Simulation summary

According to r2SCAN shifted to the HSE06 gap, YTiBO5 [C2/c, No. 15] has a n_∞ of 2.09, an electronic contribution to the dielectric constant of 4.35, an index of refraction at 589 nm of 2.14, a birefringence in the long-wavelength limit of 0.060, a Δn at 589 nm of 0.064 and a V-number of 27.
According to r2SCAN shifted to the HSE06 gap, YbB4O7 [Pmn2_1, No. 31] has a n_∞ of 1.73, an electronic contribution to the dielectric constant of 2.99, an index of refraction at 589 nm of 1.74, a birefringence in the long-wavelength limit of 0.006, a Δn at 589 nm of 0.006 and a V-number of 73.
According to r2SCAN shifted to the HSE06 gap, Na4CuPt3O8 [C2/m, No. 12] has a n_∞ of 2.24, an electronic contribution to the dielectric constant of 5.01, an index of refraction at 589 nm of 2.37, a birefringence in the long-wavelength limit of 0.364, a Δn at 589 nm of 0.494 and a direct absorption onset at α = 1 μm⁻¹ of 2.78 eV.
According to r2SCAN shifted to the HSE06 gap, CaYP7O20 [C2/c, No. 15] has a n_∞ of 1.52, an electronic contribution to the dielectric constant of 2.31, an index of refraction at 589 nm of 1.53, a birefringence in the long-wavelength limit of 0.005, a Δn at 589 nm of 0.006 and a V-number of 78.
According to r2SCAN shifted to the HSE06 gap, Mg3B7O13Cl [F-43c, No. 219] has a n_∞ of 1.65, an electronic contribution to the dielectric constant of 2.73, an index of refraction at 589 nm of 1.66, a V-number of 88, a direct absorption onset at α = 1 μm⁻¹ of 8.30 eV and a calculated absorption edge offset above E_g of 0.33 eV. In the lab, it shows a refractive index of 1.6714 (β-boracite, cubic, at 589 nm, high-temperature phase, stable above 265 C).
At the r2SCAN+rVV10 shifted to the HSE06 gap level, Bi2CuS3 [P-1, No. 2] shows a n_∞ of 3.59, an electronic contribution to the dielectric constant of 12.9, an index of refraction at 589 nm of 4.05, a birefringence in the long-wavelength limit of 0.470, a Δn at 589 nm of 0.748 and a direct absorption onset at α = 1 μm⁻¹ of 1.27 eV.
According to r2SCAN+rVV10 shifted to the HSE06 gap, Tl3SbS3 [R3m, No. 160] has a n_∞ of 3.02, an electronic contribution to the dielectric constant of 9.10, an index of refraction at 589 nm of 3.69, a birefringence in the long-wavelength limit of 0.192, a Δn at 589 nm of 0.272 and a direct absorption onset at α = 1 μm⁻¹ of 1.99 eV.
According to r2SCAN shifted to the HSE06 gap, BeAl2S4 [I-42m, No. 121] has a n_∞ of 2.17, an electronic contribution to the dielectric constant of 4.73, an index of refraction at 589 nm of 2.24, a birefringence in the long-wavelength limit of 0.020, a Δn at 589 nm of 0.023 and a V-number of 27.